Computed values

## Ti5AlSb2 (I4/mcm)
r2SCAN results
computed band-gap energy: 0.00 eV

## Sc4SiS2 (#36), spin-orbit: if heavy
anisotropic Eliashberg theory in r2SCAN results
T_c (anisotropic Eliashberg, r2SCAN, any SOC correction included): 0.3 K

## In2Se5 (#12)
HSE06, on the structure from r2SCAN+rVV10 results
high-frequency dielectric constant (HSE06): 9.16

## PtS2 (0001) surface (#166)
r2SCAN+D4 results
specific surface energy: 0.15 J m-2

## LaRhF6 (#148)
r2SCAN results
magnetization M: 0.00 Bohr magnetons per atom

## Ca3Al2O6 (#161), temperature: 300
r2SCAN results
phonon thermal conductivity along the c axis at room temperature from r2SCAN Boltzmann transport calculations: 1.63 W/m-K

## Tl3NbS4 (#217)
HSE06+D3 results
magnetization M: 0.00 Bohr magnetons per atom

## ZrCoBi (#216)
the Bethe-Salpeter equation (on r2SCAN's bands) results
lowest singlet exciton binding energy from the Bethe–Salpeter equation: 0.079 eV
ΔE_ST: 32.2 meV
f_osc (first bright exciton, optimal polarization): 0.6 per nm³
first bright exciton's total oscillator strength: 0.60 per nm³
energy of the first non-dark singlet exciton relative to the lowest singlet: 31 meV
E(first bright exciton) − E(S_1): 31 meV

## Sb2OTe2 (#129)
HSE06+D3 results
magnetization M: 0.00 Bohr magnetons per atom

## Ba2Cu3O5 (#65)
r2SCAN+U results
maximum magnetic moment on an individual atom: 0.57 Bohr magnetons
magnetization: 0.00 T
E(lowest non-FM order) − E(FM): -162 meV per magnetic atom

## Rb2NaMnF6 (#139)
r2SCAN results
bulk modulus B: 47 GPa

## zinc blende BeSe (#216)
r2SCAN with the gap of HSE06, with independent particles results
max. principal optical refractive index extrapolated to zero photon energy: 2.36
single-oscillator energy E_0: 7.7 eV

## BaPdGe2 (1 3 1) surface (#63)
r2SCAN results
specific surface energy: 0.62 J m-2

## Ag6CuF12 (#148)
Meep, on r2SCAN results
extinction ratio of the wire-grid polariser at a wavelength of 248 nm: 3.0 dB
WGP transmission T (λ = 248 nm): 63 %

## Ag2GeTe2Se (#9)
r2SCAN results
magnetization M: 0.00 Bohr magnetons per atom

## BaHf4N6 (#63)
HSE06 results
computed smallest direct band-gap energy E_g,dir: 1.20 eV